First-principles data

| Compound | System | Functional | Remark | Result |
|---|---|---|---|---|
| otherwise H-terminated Si(001)-(2×1) | reaction SiHCl3(g) → SiHCl2* + Cl* (dissociative adsorption) at the two atoms of one dimer (bare Si and bare Si), 2.36 nm² surface cell | transition-state theory on r2SCAN+rVV10 | this method missed its lab check on barriers | log10[k(800 °C)/s⁻¹], starting from the adsorbed state 11.0; log10[k(1000 °C)/s⁻¹], starting from the adsorbed state 11.1 |
| α-cristobalite SiO2(101) with 4.9 single silanols per nm² | reaction O-SiCl3* + H2O + H2O → O-SiCl2(OH)* + HCl + H2O (co-reactant's ligand exchange; following O-H* + SiCl4 → O-SiCl3* + HCl; the grafted Si is bonded to one O of the surface), 1.63 nm² cell | transition-state theory on RPBE//r2SCAN+rVV10 | r2SCAN+rVV10 missed its lab check on barriers; a higher saddle may lie on the way; the products lie above the transition state | log10[k(100 °C)/s⁻¹], starting from the adsorbed state 1.4; log10[k(200 °C)/s⁻¹], starting from the adsorbed state 3.5; log10[k(300 °C)/s⁻¹], starting from the adsorbed state 4.9; log10[k(400 °C)/s⁻¹], starting from the adsorbed state 5.9 |